Calculated properties

| Crystal | Symmetry | Case | Functional | Remark | Result |
|---|---|---|---|---|---|
| gas-phase reaction CH3CH2CH3 → CH3CHCH3 + H | - | - | RPBE//PBE0-D3(BJ) | not checked against measurements | molar enthalpy of reaction at 298 K 378.6 kJ/mol |
| ZB indium monoarsenide | - | F atom occupying an As lattice site, charge +2, F relaxed off the site, no free-carrier scattering, 1e20 defects/cm³ | PBEsol (partly with r2SCAN force constants) + T-matrix and Boltzmann transport | the same calculation in r2SCAN missed its lab check on dopants that give free carriers; the defect's scattering is probably a little low; the host's gap nearly or wholly closes in this functional; rough, as a distortion around the defect is nearly unstable | drop in κ_lat at T = 300 K 66 %; excess thermal resistivity at 300 K 92 m K/kW |
| polar orthorhombic (Pca21) ZrO2 with Ti on 6.25% of the cation sites | - | (111) film at -1% biaxial strain, one quasi-random Zr30Ti2O64 cell | GGA-PBEsol | not checked against measurements | mean static relative permittivity at constant strain 27.4; static relative permittivity ε_r along the film normal at constant strain 28.2; average high-frequency dielectric constant ε_∞ 5.66; static relative permittivity ε_r along the long axis a at constant strain 23.6; ε_22(0), electronic plus ionic, at fixed strain 30.1; static dielectric constant along the polar c axis at fixed strain 28.6 |
| wet-etch step in which HF in water breaks the Si-C bond of the SiC or SiCO model cluster Si(OH)F2-CH2SiH3 | - | 3 further explicit waters, etchant at 1 mol/L, associative path | ωB97M-V/SMD//B3LYP-D4 | this method missed its lab check | G(reactant complex) − G(separated reactants) at 25 °C 21.8 kJ/mol; Gibbs energy change at 25 °C on going from the separated reactants to transition state 1 (Si-F formation accompanied by 2 H transfers) 48.3 kJ/mol; free energy ΔG of the reaction intermediate referenced to infinitely separated reactants (adduct, 25 °C) 22.9 kJ/mol; Gibbs free energy change ΔG on going from the separated reactants to the second TS (Si–C scission and hydrogen transfer) at 25 °C 146.4 kJ/mol; Gibbs energy ΔG of the post-reactive complex relative to the reactants at infinite separation (25 °C) -55.3 kJ/mol |
| amorphous SiO2 after drying, with 1.4 free OH/nm² and exposed, strained Si centers | - | C atom (in C4H10O3P; bonded to 3 H and C) of reacted BuPO3H2 (split into C4H10O3P (on Si) and H (on O)), coverage 0.69 per nm² | r2SCAN ΔSCF on r2SCAN+rVV10 geometries | its lab check passed, but had no case like this; one small patch, and a learned potential made the glass; the surface is metastable, as it has a lower form; other products may be lower | C 1s XPS peak position on a binding-energy scale zeroed at the adsorbate-free surface's vacuum level and calibrated with one measured line 290.41 eV |
| beta-Si3N4 | P63/m | Pt on Si's site, charge -3, spin 1/2, about C1 symmetry, nucleus: N with 3 Si at 1.70 to 1.82 Å, 3.02 Å from the atom with the most spin | r2SCAN on HSE06 geometries | - | C_Q(¹⁴N) -1.97 MHz; Voronoi atomic spin population ρ 0.012 electrons |
| amorphous In-Ga-Zn oxide (In:Ga:Zn = 1:1:2) | - | Ga atom (bonded to 4 O; 3.46 Å from the defect) at an O vacancy (charge +2; the missing O was bonded to 2 In and 2 Zn; nearest metals In at 2.0 Å, Zn at 2.4 Å, In at 2.5 Å, Zn at 3.2 Å and Zn at 3.3 Å) | r²SCAN | such values missed their lab check; a learned potential made the glass; includes a lasting rearrangement of the glass | quadrupole interaction constant C_Q of the ⁷¹Ga nucleus 30.1 MHz; asymmetry parameter of the nuclear quadrupole interaction 0.55 |
| m-ZrO2(-111) hydroxylated with 4.5 bridging OH nm⁻² | - | reaction O-H* + HfCp2Me2 → O-Hf(C5H5)2Me* + CH4 (HfCp2Me2 = bis(cyclopentadienyl)dimethylhafnium), 1.33 nm² cell, gas at 10 Pa | transition-state theory on rev-vdW-DF2//r2SCAN+rVV10 | this method missed its lab check on sticking probabilities; includes a rearrangement of the surface | Arrhenius E_a of the reaction from the adsorbed state at 250 °C 0.37 eV; log k (base 10, k in s⁻¹) for the surface reaction from the adsorbed state at 250 °C 8.4 |
| bare amorphous InGaZnO4 | - | reaction H2 → H* + H* (dissociative adsorption), 1.16 nm² cell | transition-state theory on RPBE//r2SCAN+rVV10 | r2SCAN+rVV10 missed its lab check on barriers; one patch of a glass that a learned potential made | log10 of the pseudo-first-order rate constant (s⁻¹) for reaction of a free site with the gas at 1 Torr and 100 °C -0.2; log10 of the pseudo-first-order rate constant (s⁻¹) for reaction of a free site with the gas at 1 Torr and 200 °C 0.6; log10 of the pseudo-first-order rate constant (s⁻¹) for reaction of a free site with the gas at 1 Torr and 300 °C 1.1; log10 of the pseudo-first-order rate constant (s⁻¹) for reaction of a free site with the gas at 1 Torr and 400 °C 1.5 |
| CHOH on Rh(111) with 9.9 preadsorbed CO per nm² | - | 1.01 nm² cell | rev-vdW-DF2 | - | closest C(ads)–Rh(surf) contact 2.02 Å; closest O(ads)–Rh(surf) contact 2.29 Å; adsorbate C–H bond length 1.10 Å; adsorbate C–O bond length 1.40 Å; adsorbate O–H bond length 0.99 Å |
| alpha-aluminum(III) oxide | R-3c | Sn atom occupying an Al lattice site, charge +1 | r²SCAN | - | Sn-O bond length (3 nearest O atoms) 1.97 Å; Sn–O stretching force constant for the 3 nearest O neighbors 16.0 eV/Å²; 4th to 6th shortest Sn–O interatomic distance 2.08 Å; Sn–O stretching force constant for the 4th to 6th nearest O atoms 7.9 eV/Å² |
| ferroelectric orthorhombic hafnium(IV) oxide | - | interstitial Sn (Sn_i) diffusion, path: the lowest for long-range travel along one line, charge +4 | r²SCAN | depends on the cell's size; not checked against measurements | diffusion energy barrier 2.59 eV; migration volume (positive if pressure raises the barrier) -1.9 Å³; strain derivative of the migration barrier for biaxial strain in the (001) plane (tensile positive) 54 meV/%; change in migration barrier per unit tensile strain, uniaxial stress along [100] 19 meV/% |
| gaseous MoCl(CO)2 | - | name: dicarbonylchloromolybdenum | PBE0-D3(BJ)//ωB97X-D3(BJ) | not checked against measurements; a ground state's spin is unsure | vertical ionisation energy (VIE) 8.50 eV; adiabatic ionisation energy 7.92 eV; E(neutral) − E(anion) with both at the neutral equilibrium geometry 2.06 eV; EA (adiabatic) 2.45 eV |
| pristine GaN(10-10) | - | N atom (in C4H12NSi; bonded to 2 C and Si, and to Ga of the surface) of reacted SiMe3(NMe2) (split into C4H12NSi (on Ga and N) and CH3 (on Ga)), coverage 1.01 per nm² | HSE06 ΔSCF on r2SCAN+rVV10 geometries | its lab check passed, but had no case like this; other products may be lower | N 1s XPS peak position on a binding-energy scale zeroed at the adsorbate-free surface's vacuum level and calibrated with one measured line 404.88 eV; ΔBE(N 1s) vs. the substrate peak 3.09 eV |
| gas-phase reaction Ge(NEt2)4 + HF → GeF(NEt2)3 + HNEt2 | - | - | r2SCAN-D4//PBE0-D3(BJ) | not checked against measurements | reaction enthalpy change, ΔH_rxn (298 K) -81.4 kJ/mol |
| transformation of CH3C(O)OOH plus SiH(OH)(SiH3)(SnH3) into CH3COOH plus Si(OH)2(SiH3)(SnH3) under aqueous conditions | - | undissociated molecules at 1 mol/L in pure water, no explicit solvent | LC-ωPBE-D3(BJ)/SMD//B3LYP-D4 | checked against only a few measurements | reaction free energy at 25 °C -436.2 kJ/mol |
| Al-terminated Al3Ti(110) slab with adsorbed cyclo[CH2CH2CH2CH2CH2CH2] | - | - | r2SCAN+rVV10//rev-vdW-DF2 | the same calculation in rev-vdW-DF2 missed its lab check on binding energies | harmonic Gibbs free energy of adsorption at 10 Pa and 200 °C 0.71 eV; harmonic Gibbs free energy of adsorption at 10 Pa and 300 °C 0.93 eV; harmonic Gibbs free energy of adsorption at 10 Pa and 400 °C 1.14 eV |
| single Li impurity atom in a borosilicate glass of composition four B to 15 Si | - | Fermi level at mid-gap | r²SCAN | not checked against measurements; the glass is a bond-switching model | most stable charge state 1 e |
| clean Mo(110) surface | - | reaction Si(NCO)4 → Si(NCO)3* + NCO*, 1.12 nm² cell | optB88-vdW//r2SCAN+rVV10 | r2SCAN+rVV10 missed its lab check on barriers | activation energy E_a referenced to the adsorbed state 0.98 eV; transition-state level, with the zero of energy at the separated reactants -3.44 eV |
| dimerized Si(100)-(2×1) slab with one Si–NH2 and one Si–H bond per dimer (all Si–NH2 on the same side of the row) | - | band of the Si-N stretch of NH2 bonded to Si (mixed with the motion of the slab's own bonds; 2 modes per cell) at the reacting site before the step N-H* + HfCl4 → N-HfCl3* + HCl, 1.2 nm² cell | rev-vdW-DF2 | not checked against measurements | IR band intensity per simulation cell (electric field along the surface normal) 18 km/mol |
| cubic carbon (C) | Fd-3m | Sc_C at the (111) intrinsic stacking fault, charge -1 | r2SCAN (VASP) | not checked against measurements | ΔE_seg (site adjacent to the fault plane, nearest position, negative = segregation favored) -1.000 eV |
| gaseous Mo(CF3)F5 | - | name: pentafluoro(trifluoromethyl)molybdenum | ωB97M-V//ωB97X-D3(BJ) | - | Mo 4d weight in the excess-electron MO of the relaxed anion 67 %; F 2p weight in the excess-electron MO of the relaxed anion 28 %; weight of the relaxed anion's excess-electron orbital outside the span of the occupied free-atom shells 6 %; RMS orbital radius of the additional electron in the relaxed negative ion 1.3 Å |
| Mg substituting for Zr in a TiN(001)/monoclinic ZrO2(010)/TiN(001) stack carrying 5.5 extra O atoms per nm² | - | 3.2 Å from the electrode's outer plane at interface 1, in the monoclinic ZrO2, at a site bonded to 7 O, 9.2×10¹³ per cm² | r²SCAN | one site in one model; not checked against measurements | formation energy at the electrode's Fermi level (against hcp Mg and hcp Zr) 2.29 eV |
| wurtzite GaN with Li on 8.33% of the cation sites and Hf on 16.7% of the cation sites | - | stress-free, one quasi-random Ga36Hf8Li4N48 cell | r2SCAN+rVV10 | not checked against measurements | piezoelectrically stiffened longitudinal sound velocity along the c axis 6.45 km/s |
| 4H-SiC (P63mc) doped with bismuth to 1.0×10²¹ cm⁻³ (2.08% of the carbon sites) | - | periodic array of neutral dopants, site beside 4 Si (hexagonal), at the undoped r2SCAN lattice, site symmetry 3m, no spin-orbit coupling | TASK on r2SCAN geometries | not checked against measurements; another form is close in energy, and other methods may prefer it; its carriers are neither clearly free nor bound; the valence band edge is ill-defined | doping-induced shift of the lowest sublevel of the split valence band edge -0.304 eV; spectral weight in the lowest-energy level arising from valence band edge splitting 50 %; energy shift upon doping of the second-lowest component of the split valence band maximum 0.458 eV; spectral weight carried by the second-lowest component of the split valence band maximum 44 % |
| one B atom replacing one Si atom 1.9 Å under the Si-terminated (10-12) face of NbSi2 | - | - | RPBE on rescaled rev-vdW-DF2 geometries | the same calculation in rev-vdW-DF2 missed its lab check on pure metals | ΔE for host + BH3(g) → host with B in place of one Si + 3/2 H2(g) + Si(s) 0.56 eV; E_seg (vs. equivalent site 4.1 Å deep, negative when this site is preferred) -0.29 eV |
| gas-phase ligand-exchange TS for TaBr5 + Si2H6 → TaHBr4 + SiH3SiH2Br | - | singlet path | ωB97X-D3(BJ) | - | forming Si–Br bond length 2.45 Å; Mayer bond order of the incipient Si···Br bond 0.68 |
| Fe(NO)⁺ + NO + 2e⁻ channel in electron ionization of gas-phase Fe(NO)2 | - | - | CCSD(T)//ωB97X-D3(BJ) | not checked against measurements | thermochemical threshold at 0 K 9.28 eV |
| Al(CH2CHCH2)(N(CH3)2) adsorbed on Al/Ir-terminated IrAl(110) | - | - | optB88-vdW//rev-vdW-DF2 | the same calculation in rev-vdW-DF2 missed its lab check | formation energy referenced to solid Al and gas-phase CH4, NH3 and H2 1.77 eV |
| zincite (zinc monoxide) | - | H in an interstitial position, charge +1 | GGA-PBEsol | its small supercell probably lowers the symmetry; rough, as an atom is too loosely held to be harmonic | on-site spring constant k_min of hydrogen in the most compliant direction 1.2 eV/Å²; middle eigenvalue of the on-site force-constant matrix of H 1.2 eV/Å²; H self-force constant along the stiffest principal axis 44.6 eV/Å² |
| hexagonal lanthanum sesquioxide | - | complex of a La vacancy and H in an interstitial position, in its lowest form at each charge | HSE | the pair may not be bound; not checked against measurements | (-2/-4) charge transition level above the VBM at -1.5% hydrostatic volume change 4.196 eV; (-2/-4) charge transition level above the VBM at +1.5% hydrostatic volume change 4.075 eV; CTL (-2/-4) referenced to the valence band edge, -2% in-plane biaxial strain on (001) 4.277 eV; CTL (-2/-4) referenced to the valence band edge, +2% in-plane biaxial strain on (001) 3.879 eV; Fermi level above E_V at which the stable charge state changes between -2 and -4, for the lowest-energy defect orientation at -1% strain under uniaxial stress along [100] 4.117 eV; Fermi level above E_V at which the stable charge state changes between -2 and -4, for the lowest-energy defect orientation at +1% strain under uniaxial stress along [100] 4.107 eV |
| gaseous InClBr2⁻ | - | doublet, anion of: dibromochloroindium | ωB97X-D3(BJ) | - | In-Cl internuclear distance 2.427 Å; In–Br distance (center to ligand) 2.568 Å; Br–In–Br valence angle 108 deg; θ(Br–In–Cl) 107 deg |